First-principles data

SrIr4Zn8 [C2/m], neutral Ir vacancy, 26-atom cell, from the pure elements
functional: PET-OMat-S (machine-learned potential)
formation energy: 1.37 eV